Computed values

Formula	Case	Functional	Remark	log10(equilibrium coverage) of the molecularly adsorbed species at 250 °C, as a fraction of sites and with reactions neglected
a-SiO2 (4.1 OH/nm²)	tetraisopropoxohafnium adsorbed on a full inhibitor layer of acetic acid (bound by AcOH + OH* → C2H3O2* + H2O; 3.4 per nm²), less one molecule per cell,, 1.45 nm² slab cell, gas phase at 10 Pa	transition-state theory on r2SCAN+rVV10	not checked against measurements; one patch of a glass that a learned potential made; the slab has a lower form; with estimated vibrations	-1.2